Calculated properties

[rev-vdW-DF2] atomic I adsorbed on Al/Rh-terminated RhAl(110) precovered with 4.9 I per nm², 1.01 nm² cell (remark: this method missed its lab check on clean surfaces): ΔE_ads (negative for stable adsorption) = -2.20 eV, weakening of adsorption relative to the clean surface (positive if weaker) = 0.93 eV
[r²SCAN+rVV10//rev-vdW-DF2] SiH2I2 adsorbed on silicon-terminated RhSi(011) with the MnP structure (lattice axes b < a < c) and a precoverage of 12.6 Si per nm², 1.58 nm² cell (remark: the same calculation in rev-vdW-DF2 missed its lab check on clean surfaces; the search may have missed a lower arrangement of the layer): ΔE_ads (negative for stable adsorption) = -0.66 eV
[r²SCAN+rVV10//rev-vdW-DF2] Ru(PF3)5 on the (0001) surface of ruthenium precovered with 5.0 oxygen atoms per nm², 1.59 nm² cell (remark: the same calculation in rev-vdW-DF2 missed its lab check on clean surfaces): ΔE_ads (negative for stable adsorption) = -0.97 eV, weakening of adsorption relative to the clean surface (positive if weaker) = -0.19 eV
[RPBE//rev-vdW-DF2] CH2CCH2(ads) on CH3C-precovered Ir(111) with a CH3C areal density of 6.2 × 10^14 cm⁻², 1.61 nm² cell (remark: the same calculation in rev-vdW-DF2 missed its lab check on clean surfaces): ΔE_ads (negative for stable adsorption) = -0.17 eV
[optB88-vdW//rev-vdW-DF2] I adatom on Si-terminated tetragonal MoSi2(112) at an initial Cl coverage of 8.1 nm⁻², 1.24 nm² cell (remark: the same calculation in rev-vdW-DF2 missed its lab check on clean surfaces; the surface itself rearranges; the layer rearranges into a higher form than its reference, and a lower one may exist; the layer has a lower arrangement that the search missed; may include a further rebuilding of the surface): ΔE_ads (negative for stable adsorption) = -1.44 eV, weakening of adsorption relative to the clean surface (positive if weaker) = 1.29 eV
[rev-vdW-DF2//r²SCAN+rVV10] ZrCl4 adsorbed on bare rutile GeO2(110), coverage 0.93 per nm², intact (remark: not checked against measurements; depends on the slab's thickness): binding energy to the surface (negative if bound) = -1.91 eV
[r²SCAN+rVV10//rev-vdW-DF2] SiH3CH3 adsorbed on Co/Si-terminated CoSi(100) precovered with 3.2 Me-amd per nm², 1.56 nm² cell, Me-amd: N,N'-dimethylacetamidinate (remark: the same calculation in rev-vdW-DF2 missed its lab check on clean surfaces; it may split as it lands; the layer has a lower arrangement that the search missed; the slab's lower magnetic state isn't used): ΔE_ads (negative for stable adsorption) = -0.79 eV
[HSE06-D3//r²SCAN+rVV10] MoF6 adsorption on GaN(0001) covered by OH on 0.75 and H2O on 0.25 of the top Ga atoms, coverage 0.95 per nm², intact (remark: not checked against measurements; partly dissociated, with a bond stretched by over 18%; the slab has an unscreened polarization field; the surface is metastable, as it has a lower form; at best metastable, as a reacted form is lower in r2SCAN+rVV10; a bond of the surface opens): binding energy to the surface (negative if bound) = -1.31 eV
[RPBE-D3//r²SCAN+rVV10] W(CO)6 adsorbed on bare InP(110), coverage 0.68 per nm², intact (remark: the same calculation in r2SCAN+rVV10 missed its lab check): binding energy to the surface (negative if bound) = -0.46 eV
[r²SCAN+rVV10//rev-vdW-DF2] CH3 adsorbed on Si-terminated NbSi2(10-12) precovered with 13.7 Si per nm², 1.53 nm² cell (remark: the same calculation in rev-vdW-DF2 missed its lab check on clean surfaces; the surface itself rearranges; the layer rearranges into a higher form than its reference, and a lower one may exist; the layer has a lower arrangement that the search missed): ΔE_ads (negative for stable adsorption) = -2.85 eV, weakening of adsorption relative to the clean surface (positive if weaker) = -0.33 eV
[ωB97M-V//r²SCAN+rVV10] dicobalt hexacarbonyl tert-butylacetylene adsorbed on hydroxylated bixbyite In2O3(111), with 3.4 bridging OH per nm², coverage 0.56 per nm², intact (remark: not checked against measurements; a bond of the surface opens): binding energy to the surface (negative if bound) = -1.10 eV
[optB88-vdW//rev-vdW-DF2] atomic Cl adsorbed on Ni-terminated δ-Ni2Si(100) (axes b < a < c) precovered with 7.6 CH3 per nm², 1.05 nm² cell (remark: the same calculation in rev-vdW-DF2 missed its lab check on clean surfaces; the layer rearranges into a higher form than its reference, and a lower one may exist; the search may have missed a lower arrangement of the layer): ΔE_ads (negative for stable adsorption) = -2.58 eV, weakening of adsorption relative to the clean surface (positive if weaker) = 0.93 eV
[rev-vdW-DF2] cyclic CH2CH2CH2CH2CH2 adsorbed on Al-terminated Ni2Al3(10-11) (remark: this method missed its lab check): ΔE_ads (negative for stable adsorption) = -0.42 eV, formation energy (reference species: CH4(g), H2(g)) = 3.04 eV
[rev-vdW-DF2//r²SCAN+rVV10] SiMe4 adsorbed on aminated monoclinic HfO2(001), with 3.8 bridging NH2 and 3.8 bridging OH per nm², coverage 0.95 per nm², intact (remark: not checked against measurements; the surface is metastable, as it has a lower form): binding energy to the surface (negative if bound) = -0.38 eV
[rev-vdW-DF2] NiCp(NO) adsorbed on Al/Ni-terminated NiAl(110) precovered with 2.1 CH3CH(CH2)CH3 per nm², 0.94 nm² cell (remark: this method missed its lab check on clean surfaces): ΔE_ads (negative for stable adsorption) = -2.31 eV, weakening of adsorption relative to the clean surface (positive if weaker) = -0.21 eV
[r²SCAN+rVV10] Au(111) with adsorbed NH2 and no other surface species or termination layer, coverage 0.86 per nm², intact (remark: this method missed its lab check; the real surface's reconstruction is left out): binding energy to the surface (negative if bound) = -1.75 eV
[rev-vdW-DF2] CH3 adsorbed on Si-terminated tetragonal WSi2(112) precovered with 4.8 CH per nm², 1.24 nm² cell (remark: this method missed its lab check on clean surfaces; the surface itself rearranges): ΔE_ads (negative for stable adsorption) = -2.99 eV, weakening of adsorption relative to the clean surface (positive if weaker) = -0.09 eV
[optB88-vdW//rev-vdW-DF2] Co(CO)4 adsorbed on Al/Co-terminated CoAl(110) precovered with 3.3 C2H5 per nm², 0.91 nm² cell (remark: the same calculation in rev-vdW-DF2 missed its lab check on clean surfaces; it may split as it lands): ΔE_ads (negative for stable adsorption) = -4.08 eV
[RPBE-D3//r²SCAN+rVV10] SiHMe3 adsorbed on amorphous Al2O3 with 7.2 F per nm², coverage 0.90 per nm², intact (remark: not checked against measurements; one small patch, and a learned potential made the glass; the surface is metastable, as it has a lower form): binding energy to the surface (negative if bound) = -0.88 eV
[optB88-vdW//rev-vdW-DF2] Al(CH3CH(CH2)CH3)3 adsorbed on Al/Sc-terminated Al3Sc(111) precovered with 2.0 Me-amd per nm², 2.03 nm² cell, Me-amd: N,N'-dimethylacetamidinate (remark: the same calculation in rev-vdW-DF2 missed its lab check on clean surfaces): ΔE_ads (negative for stable adsorption) = -1.04 eV, weakening of adsorption relative to the clean surface (positive if weaker) = 0.64 eV
[optB88-vdW//rev-vdW-DF2] CH3CH2I adsorbed on Rh(111) precovered with 5.0 I per nm², 1.01 nm² cell (remark: the same calculation in rev-vdW-DF2 missed its lab check on clean surfaces): ΔE_ads (negative for stable adsorption) = -0.62 eV, weakening of adsorption relative to the clean surface (positive if weaker) = 0.70 eV
[r²SCAN+rVV10//rev-vdW-DF2] adsorbed H2O on NiSi(111) (mixed Ni/Si termination, O precoverage 13.0 nm⁻²), 1.16 nm² cell (remark: the same calculation in rev-vdW-DF2 missed its lab check on clean surfaces; the surface itself rearranges; the layer rearranges into a lower form than its reference; the layer has a lower arrangement that the search missed; may include a further rebuilding of the surface): ΔE_ads (negative for stable adsorption) = -1.09 eV, weakening of adsorption relative to the clean surface (positive if weaker) = -0.31 eV
[rev-vdW-DF2//r²SCAN+rVV10] HfCp(NMe2)3 adsorbed on a free monolayer of WS2, coverage 0.72 per nm², intact (remark: not checked against measurements): binding energy to the surface (negative if bound) = -0.70 eV
[RPBE//rev-vdW-DF2] CH2CCH2 adsorbed on Hf/N-terminated HfN(100) (remark: the same calculation in rev-vdW-DF2 missed its lab check): ΔE_ads (negative for stable adsorption) = -1.26 eV, formation energy (reference species: CH4(g), H2(g)) = 3.59 eV